compound & space group & system & method & remark & result \\
\hline
Mg2NbO3 & C2/m & - & DFT-r2SCAN & - & DOS within ~0.4 eV of E_F 0.325 states/eV per atom; highest Γ-point phonon frequency of the simulation cell 571.2 cm⁻¹ \\
CuNiO2 & C2/m & - & DFT-PBEsol & doubtful: it relaxed to a cell whose proportions differ from the given one's by over 8% & DOS within ~0.4 eV of E_F 0.499 states/eV per atom; spin polarisation near the Fermi level 70.20 %; maximum atom-resolved spin moment 0.771 Bohr magnetons \\
güggenite (MgCu2O3) & - & - & DFT-HSE06 & - & DOS within ~0.4 eV of E_F 0.227 states/eV per atom \\
Mo2Ru2CoIrSi6 & Fmm2 & applied [010]–[001] shear of +2.4% & optB86b-vdW & - & DOS within ~0.4 eV of E_F 0.445 states/eV per atom \\
BaCdAu2Zn & F222 & - & DFT-r2SCAN & doubtful & DOS within ~0.4 eV of E_F 0.460 states/eV per atom \\
SrZn2AlGe & Fmm2 & - & DFT-r2SCAN & - & DOS within ~0.4 eV of E_F 0.223 states/eV per atom; highest Γ-point phonon frequency of the simulation cell 321.1 cm⁻¹ \\
Ba2Ag6AlGa3 & P-6m2 & - & DFT-PBEsol & doubtful & DOS within ~0.4 eV of E_F 0.503 states/eV per atom \\
TaRh2Al & P4/mmm & - & HSEsol & - & DOS within ~0.4 eV of E_F 0.407 states/eV per atom \\